Simulation summary

According to r2SCAN, for the best-conducting or the mean polarisation, SrLa2Bi2O2 in I4/mmm has an Epl of the lowest plasmon mode (best-conducting or average polarization) of 2.25 eV.
According to r2SCAN, for the best-conducting or the mean polarisation, Na₅Li₂Te₂ in P4/nmm, tetragonal has an Epl of the lowest plasmon mode (best-conducting or average polarization) of 1.95 eV.
At the r2SCAN, for the best-conducting or the mean polarisation level, Mo₂C₈O₂NCl₄ in Amm2, orthorhombic shows an Epl of the lowest plasmon mode (best-conducting or average polarization) of 2.51 eV.
According to r2SCAN, for the best-conducting or the mean polarisation, K₄PdAu₅ in C2/m, monoclinic has an Epl of the lowest plasmon mode (best-conducting or average polarization) of 6.53 eV.
According to r2SCAN, for the best-conducting or the mean polarisation, Ba₆Bi₇O₂₁ in R3̄, rhombohedral has an Epl of the lowest plasmon mode (best-conducting or average polarization) of 1.75 eV.
At the r2SCAN, for the best-conducting or the mean polarisation level, Cu₉Al₃Ge in P4̄3m, cubic shows an Epl of the lowest plasmon mode (best-conducting or average polarization) of 16.16 eV.
According to PBEsol, for the best-conducting or the mean polarisation, Ca₄LaIr in I4/m, tetragonal (wavelength: 633, thickness: 10) (remark: above a zero of ε1 at 0.68 eV that is too damped to count) has an Epl of the lowest plasmon mode (best-conducting or average polarization) of 10.09 eV.
According to r2SCAN, for the best-conducting or the mean polarisation, In₆Ga in Pbcm, orthorhombic has an Epl of the lowest plasmon mode (best-conducting or average polarization) of 11.34 eV.
At the r2SCAN, for the best-conducting or the mean polarisation level, Be12SiB6 in P3m1 shows an Epl of the lowest plasmon mode (best-conducting or average polarization) of 1.84 eV.
According to r2SCAN, for the best-conducting or the mean polarisation, Sc₆SiS₅ in C2/m, monoclinic (remark: above a zero of ε1 at 1.78 eV that is too damped to count) has an Epl of the lowest plasmon mode (best-conducting or average polarization) of 18.94 eV.
According to r2SCAN, for the best-conducting or the mean polarisation, Li₅Ge₃ in P6₃/mcm, hexagonal (remark: above a zero of ε1 at 0.55 eV that is too damped to count) has an Epl of the lowest plasmon mode (best-conducting or average polarization) of 13.96 eV.
According to r2SCAN, for the best-conducting or the mean polarisation, CaYSi4 in I-4m2 has an Epl of the lowest plasmon mode (best-conducting or average polarization) of 15.55 eV.
According to r2SCAN, for the best-conducting or the mean polarisation, Mg₄Ti₂O₅N in P3̄m1, trigonal has an Epl of the lowest plasmon mode (best-conducting or average polarization) of 2.64 eV.
According to r2SCAN, for the best-conducting or the mean polarisation, Ca₇MgPd in F4̄3m, cubic has an Epl of the lowest plasmon mode (best-conducting or average polarization) of 8.83 eV.
According to r2SCAN, for the best-conducting or the mean polarisation, K₃IrB in P4/nmm, tetragonal has an Epl of the lowest plasmon mode (best-conducting or average polarization) of 2.67 eV.
At the r2SCAN+rVV10, for the best-conducting or the mean polarisation level, Ca₂Y₃Te₄F₂ in P3̄m1, trigonal shows an Epl of the lowest plasmon mode (best-conducting or average polarization) of 1.90 eV.
At the r2SCAN, for the best-conducting or the mean polarisation level, Zr5Al3C in P63/mcm (remark: above a zero of ε1 at 1.18 eV that is too damped to count) shows an Epl of the lowest plasmon mode (best-conducting or average polarization) of 16.25 eV.
At the r2SCAN, for the best-conducting or the mean polarisation level, NbMo2Al in Ama2 (remark: above a zero of ε1 at 0.25 eV that is too damped to count) shows an Epl of the lowest plasmon mode (best-conducting or average polarization) of 20.73 eV.
At the r2SCAN, for the best-conducting or the mean polarisation level, 1T-TaS₂ in P3̄m1, trigonal (remark: above a zero of ε1 at 2.75 eV that is too damped to count) shows an Epl of the lowest plasmon mode (best-conducting or average polarization) of 21.78 eV.
At the r2SCAN, for the best-conducting or the mean polarisation level, MgPtSi in Pnma (remark: above a zero of ε1 at 3.73 eV that is too damped to count) shows an Epl of the lowest plasmon mode (best-conducting or average polarization) of 19.23 eV.
According to r2SCAN+rVV10, for the best-conducting or the mean polarisation, ThOBr in P4/nmm, tetragonal (remark: above a zero of ε1 at 1.49 eV that is too damped to count) has an Epl of the lowest plasmon mode (best-conducting or average polarization) of 13.99 eV.
At the r2SCAN+rVV10, for the best-conducting or the mean polarisation level, GaSn2Bi in I-42d (remark: above a zero of ε1 at 0.27 eV that is too damped to count) shows an Epl of the lowest plasmon mode (best-conducting or average polarization) of 12.93 eV.
According to r2SCAN, for the best-conducting or the mean polarisation, Sr3LaFe2Mo2O12 in P-4 (wavelength: 633, thickness: 10) has an Epl of the lowest plasmon mode (best-conducting or average polarization) of 1.39 eV.
According to r2SCAN+rVV10, for the best-conducting or the mean polarisation, LiMg₄Cu₄Ge₄ in Pmm2, orthorhombic has an Epl of the lowest plasmon mode (best-conducting or average polarization) of 1.82 eV.
At the PBEsol, for the best-conducting or the mean polarisation level, Ti₈O₅N₃F₈ in P4/mmm, tetragonal (wavelength: 555, thickness: 200) shows an Epl of the lowest plasmon mode (best-conducting or average polarization) of 1.94 eV.
According to r2SCAN, for the best-conducting or the mean polarisation, Sc₇O₂N₅ in R3̄m, rhombohedral has an Epl of the lowest plasmon mode (best-conducting or average polarization) of 1.98 eV.
At the r2SCAN+rVV10, for the best-conducting or the mean polarisation level, SnBi₈Se in Imm2, orthorhombic (remark: above a zero of ε1 at 0.11 eV that is too damped to count) shows an Epl of the lowest plasmon mode (best-conducting or average polarization) of 13.90 eV.
According to r2SCAN, for the best-conducting or the mean polarisation, CaZr₄P₅ in R3̄m, rhombohedral (remark: above a zero of ε1 at 1.55 eV that is too damped to count) has an Epl of the lowest plasmon mode (best-conducting or average polarization) of 17.95 eV.
At the r2SCAN, for the best-conducting or the mean polarisation level, LaIrAs in I41md (remark: above a zero of ε1 at 0.79 eV that is too damped to count) shows an Epl of the lowest plasmon mode (best-conducting or average polarization) of 14.36 eV.
At the PBEsol, for the best-conducting or the mean polarisation level, LiPd₂Al₄ in R3̄m, rhombohedral (wavelength: 800, thickness: 10) (remark: above a zero of ε1 at 2.21 eV that is too damped to count) shows an Epl of the lowest plasmon mode (best-conducting or average polarization) of 15.85 eV.
At the r2SCAN, for the best-conducting or the mean polarisation level, La4In3 in I4/mmm (remark: above a zero of ε1 at 0.51 eV that is too damped to count) shows an Epl of the lowest plasmon mode (best-conducting or average polarization) of 11.54 eV.
According to r2SCAN+rVV10, for the best-conducting or the mean polarisation, Ca₂La₂TeSe₃ in R3̄m, rhombohedral has an Epl of the lowest plasmon mode (best-conducting or average polarization) of 1.52 eV.